At the DD-PBE0 on HSE06 geometries level, Ag on Zn's site next to Na on Zn's site in wurtzite ZnO [P63mc] (charge 0, spin 1, about Cs symmetry) shows an integrated spin density summed over all Ag sites of 0.60 electrons, an integrated spin density summed over all Na sites of 0.00 electrons, an integrated spin density summed over all O sites of 1.35 electrons and an integrated spin density summed over all Zn sites of 0.05 electrons.

According to PBEsol on HSE06 geometries, Ag_Mg in magnesia (MgO) [No. 225] (charge +1, spin 1, about Oh symmetry) has an integrated spin density summed over all Ag sites of 0.72 electrons, an integrated spin density summed over all Mg sites of 0.03 electrons and an integrated spin density summed over all O sites of 1.25 electrons.

According to DFT-HSE06, Ag on Si's site next to interstitial H in diamond cubic Si [Fd-3m] (charge 0, spin 1, about C3v symmetry) (remark: not fully relaxed) has an integrated spin density summed over all Ag sites of 0.26 electrons, an integrated spin density summed over all H sites of 0.04 electrons and an integrated spin density summed over all Si sites of 1.70 electrons.